{"formula": "amorphous SiYOxNy (Si:Y = 77:23, O:N = 83:17)", "xc": "r2SCAN", "remark": "a learned potential made the glass", "static dielectric constant": 7.94}
{"formula": "amorphous Si0.53Y0.25Ti0.22O1.875", "xc": "r2SCAN with HSE06's shift", "remark": "a learned potential made the glass", "computed Tauc gap [eV]": 4.64, "refractive index at 633 nm": 1.788}
{"formula": "amorphous SiCaOxNy (Si:Ca = 77:23, O:N = 48:52)", "xc": "r2SCAN+rVV10", "remark": "a learned potential made the glass", "density [g/cm³]": 2.823, "Young's modulus [GPa]": 126, "mean coordination of the cations": 4.46, "mean bond length [Å]": 1.938, "formation energy [eV/atom]": -2.04}
{"formula": "amorphous SiMgBOxNy (Si:Mg:B = 80:13:7, O:N = 21:79)", "xc": "r2SCAN+rVV10", "remark": "a learned potential made the glass", "density [g/cm³]": 2.882, "Young's modulus [GPa]": 194, "mean coordination of the cations": 4.04, "mean bond length [Å]": 1.771, "formation energy [eV/atom]": -1.41}
{"formula": "amorphous Hf0.79Ti0.11Al0.1O1.95", "xc": "r2SCAN", "remark": "a learned potential made the glass", "static dielectric constant": 18.4}
{"formula": "amorphous Ti0.63Nb0.3Ta0.07O2.185", "xc": "r2SCAN+rVV10", "remark": "a learned potential made the glass", "density [g/cm³]": 4.624, "Young's modulus [GPa]": 105, "mean coordination of the cations": 5.75, "mean bond length [Å]": 1.960, "formation energy [eV/atom]": -3.12}
{"formula": "amorphous AlSiOxNy (Al:Si = 61:39, O:N = 86:14)", "xc": "r2SCAN", "remark": "a learned potential made the glass", "static dielectric constant": 7.71}
{"formula": "amorphous SiOxNy (O:N = 33:67)", "xc": "r2SCAN", "remark": "a learned potential made the glass", "static dielectric constant": 6.97}
{"formula": "amorphous Ta0.75Ge0.19Bi0.06O2.345", "xc": "r2SCAN+rVV10", "remark": "a learned potential made the glass", "density [g/cm³]": 6.777, "Young's modulus [GPa]": 74.6, "mean coordination of the cations": 5.25, "mean bond length [Å]": 1.939, "formation energy [eV/atom]": -2.71}
{"formula": "amorphous Ge32Sn12Te41Se15", "xc": "r2SCAN with HSE06's shift", "remark": "a learned potential made the glass", "refractive index at 1550 nm": 4.405}
{"formula": "amorphous As0.5S0.5", "xc": "r2SCAN with HSE06's shift", "remark": "a learned potential made the glass; this method failed a lab check: Tauc gap, between like materials", "computed Tauc gap [eV]": 1.78}
{"formula": "amorphous HfAlSiZrOxNy (Hf:Al:Si:Zr = 76:14:5:5, O:N = 67:33)", "xc": "r2SCAN+rVV10", "remark": "a learned potential made the glass", "density [g/cm³]": 8.734, "Young's modulus [GPa]": 165, "mean coordination of the cations": 5.80, "mean bond length [Å]": 2.086, "formation energy [eV/atom]": -2.91}